{"compound": "MgMnF4", "space_group": "C2/c", "method": "PBEsol", "formation energy from the elements [eV atom⁻¹]": -2.85}
{"compound": "InClBr2", "space_group": "P1", "system": "two-dimensional structure, 2 layers", "method": "HSE06+D3", "electron affinity [eV]": 4.00}
{"compound": "SrGeF6", "space_group": "Fm-3m", "system": "(110) surface, 11.9 Å film", "method": "HSE06", "E_vac − E_VBM [eV]": 9.74}
{"compound": "NaGeSb(10-10)", "space_group": "P63mc", "system": "13.9 Å film", "method": "WC", "remark": "doubtful: it includes the strain energy of another functional's geometry", "surface energy per unit area [J/m2]": 0.64}
{"compound": "CaPd2PAs(100)", "space_group": "I4mm", "system": "8.4 Å film", "method": "r²SCAN", "surface energy per unit area [J/m2]": 0.95}
{"compound": "Ti3Ni", "space_group": "Cmcm", "system": "(001) surface, 8.2 Å film", "method": "HSE12s", "DOS within ~0.2 eV of EF [states/eV per atom]": 0.968}
{"compound": "ordered In0.625Al0.375As", "space_group": "P222", "method": "GW (G0W0@PBE)", "computed largest energy gap near the Fermi level [eV]": 1.069, "computed HOMO-LUMO gap [eV]": 1.069}
{"compound": "Ba4Fe3PbO12", "space_group": "Im-3m", "system": "La_Ba center, 1 in 8", "method": "PBEsol", "DOS within ~0.4 eV of EF [states/eV per atom]": 0.307, "total spin moment per cell [Bohr magnetons]": 22.57, "largest local magnetic moment (spin contribution) [Bohr magnetons]": 2.891}
{"compound": "Ti2Co2Pd(100)", "space_group": "P4/mbm", "system": "6.7 Å film", "method": "r²SCAN+rVV10", "DOS within ~0.2 eV of EF [states/eV per atom]": 0.887}
{"compound": "La6AlSb2(10-10)", "space_group": "P-62m", "system": "14.7 Å film", "method": "PET-OMAD-S (machine-learned potential)", "surface energy per unit area [J/m2]": 0.64}
{"compound": "CsLuTe2", "space_group": "P63/mmc", "system": "Zr_Lu center, 1 in 8", "method": "PBEsol", "total spin moment per cell [Bohr magnetons]": 1, "largest local magnetic moment (spin contribution) [Bohr magnetons]": 0.472}
{"compound": "MgTaRuIr", "space_group": "F-43m", "system": "Al_Mg center, 1 in 8", "method": "BLYP", "computed HOMO-LUMO gap [eV]": 0.000}
{"compound": "rutile germanium dioxide", "space_group": "P42/mnm", "system": "Sn_Ge center, 1 in 16", "method": "HSE06", "remark": "doubtful: it includes the strain energy of another functional's geometry", "ΔE_sub [eV]": 0.66}
{"compound": "Cu3Al4(11-20)", "space_group": "R3m", "system": "5.5 Å film", "method": "PBEsol", "remark": "doubtful: the cells may differ in a second way, such as a distortion that only some of them made, so their differences needn't come from the stated change", "surface energy per unit area [J/m2]": 1.23}
{"compound": "CaMn4Ge6", "space_group": "I-42m", "system": "(100) surface, 9.5 Å film", "method": "HSE06", "magnetization M [μB/atom]": 1.22}
{"compound": "CaPt2AlGe", "space_group": "P4/nmm", "system": "Pb substituting for Al, 10% Pb", "method": "rev-vdW-DF2", "DOS within ~0.4 eV of EF [states/eV per atom]": 0.535}
{"compound": "rock-salt neptunium monotelluride(110)", "system": "6.5 Å film", "method": "PBEsol", "surface energy per unit area [J/m2]": 1.07}
{"compound": "eta-AuSn4", "space_group": "Ccce", "method": "SCAN", "DOS within ~0.4 eV of EF [states/eV per atom]": 0.391}
{"compound": "ordered Na0.5Li0.5YF4", "space_group": "Cmcm", "system": "Cl_F center (next to 1 Na and 2 Y), 1 in 16", "method": "HSE06", "unit-cell edge length a [Å]": 10.96, "unit-cell parameter b [Å]": 8.377, "cell length c [Å]": 7.098, "⟨d⟩ from the doped site to its 3 NNs [Å]": 2.711, "volume change per atom [%]": 6.279}
{"compound": "ZnMoO4", "space_group": "C2/c", "system": "sheet, 1 layer", "method": "vdW-DF-C09", "E_vac − E_VBM [eV]": 7.72}
{"compound": "Mg2C3", "space_group": "C2/m", "system": "(010) surface, 14.0 Å film", "method": "r²SCAN", "computed direct gap Eg,dir [eV]": 2.177}
{"compound": "MoSi2-type Ti2Pd", "space_group": "I4/mmm", "method": "LDA", "DOS within ~0.4 eV of EF [states/eV per atom]": 0.748}
{"compound": "V3Te", "space_group": "Pm-3n", "system": "I substituting for Te, 1 in 8", "method": "MS-B86bl", "remark": "doubtful: it includes the strain energy of another functional's geometry", "ΔE_sub [eV]": 2.42}
{"compound": "BaCa2Au2", "space_group": "I4/mmm", "system": "(100) surface, 4.8 Å film", "method": "PBEsol", "computed band-gap energy [eV]": 0.00}